Calculated properties

gaseous Fe(CO), name: carbonyliron / binary-encounter-Bethe (BEB) theory on G0W0 levels//ωB97X-D3(BJ) (remark: not checked against measurements; a ground state's spin is unsure) / peak total electron-impact ionization cross section: 7.75 Å² / electron energy at the peak of the ionization cross section: 84 eV
gaseous Zr(vinyl)4, name: tetravinylzirconium / binary-encounter-Bethe (BEB) theory on G0W0 levels//ωB97X-D3(BJ) (remark: not checked against measurements) / peak total electron-impact ionization cross section: 27.3 Å² / electron energy at the peak of the ionization cross section: 68 eV
gaseous AlOF, name: fluorooxoaluminium / binary-encounter-Bethe (BEB) theory on G0W0 levels//ωB97X-D3(BJ) (remark: this method missed its lab check) / peak total electron-impact ionization cross section: 5.85 Å²
gaseous W(CO)4(NCMe), name: (acetonitrile)tetracarbonyltungsten / binary-encounter-Bethe (BEB) theory on Hartree-Fock orbitals with an ωB97M-V threshold (remark: not checked against measurements) / peak total electron-impact ionization cross section: 20.9 Å² / electron energy at the peak of the ionization cross section: 86 eV
gaseous Ti(NHtBu)(OMe)3, name: (tert-butylamido)trimethoxotitanium / binary-encounter-Bethe (BEB) theory on G0W0 levels//ωB97X-D3(BJ) (remark: not checked against measurements) / peak total electron-impact ionization cross section: 33.3 Å² / electron energy at the peak of the ionization cross section: 78 eV
gaseous ReO, name: rhenium monoxide / binary-encounter-Bethe (BEB) theory on G0W0 levels//ωB97X-D3(BJ) (remark: not checked against measurements; a ground state's spin is unsure; lacks the spin-orbit correction) / peak total electron-impact ionization cross section: 7.79 Å² / electron energy at the peak of the ionization cross section: 70 eV
gaseous (SiH3)2O, name: disiloxane / binary-encounter-Bethe (BEB) theory on G0W0 levels//ωB97X-D3(BJ) (remark: this method missed its lab check) / peak total electron-impact ionization cross section: 9.88 Å²
gaseous MoHF2, name: difluorohydridomolybdenum / binary-encounter-Bethe (BEB) theory on G0W0 levels//ωB97X-D3(BJ) (remark: not checked against measurements) / peak total electron-impact ionization cross section: 7.86 Å² / electron energy at the peak of the ionization cross section: 92 eV